First-principles data

scheelite-type sodium perrhenate by GGA-PBE => volume per atom 15.0 Å³ per atom
Ba4Al2TaNbO12 (I4/mmm) by r2SCAN+rVV10 => volume per atom 12.8 Å³ per atom
FeB-type titanium monosilicide (Pnma), under 20 GPa by SevenNet-0 (machine-learned potential) => volume per atom 13.4 Å³ per atom
Ni6TaW (P-6m2) by GGA-PBEsol => volume per atom 11.7 Å³ per atom